## the reaction Ru(dmpd)2* + O* → Ru(CH3C(CH2)CHC(CH2)CH2)(dmpd)* + OH* on Ru(10-15), dmpd: 2,4-dimethylpentadienyl
harmonic transition-state theory on RPBE//rev-vdW-DF2 results
remark: a much lower path may exist
log10 of the forward rate constant in s⁻¹ (200 °C, per site at unit coverages): -10.8
log10 of the forward rate constant in s⁻¹ (300 °C, per site at unit coverages): -6.7
log10 of the forward rate constant in s⁻¹ (400 °C, per site at unit coverages): -3.8
log10 of the backward rate constant in s⁻¹ (300 °C, per site at unit coverages): -17.6

## SiH<sub>4</sub>* → SiH<sub>3</sub>* + H* on Mo(110) precovered with 6.2 Br/nm², 1.12 nm² cell
harmonic transition-state theory on r2SCAN+rVV10//rev-vdW-DF2 results
remark: the same calculation in rev-vdW-DF2 missed its lab check on clean surfaces' barriers; an adsorbed state may be short-lived; it may split as it lands
log10 of the forward rate constant in s⁻¹ (200 °C): 12.5
log10 of the forward rate constant in s⁻¹ (300 °C): 12.6
log10 of the forward rate constant in s⁻¹ (400 °C): 12.7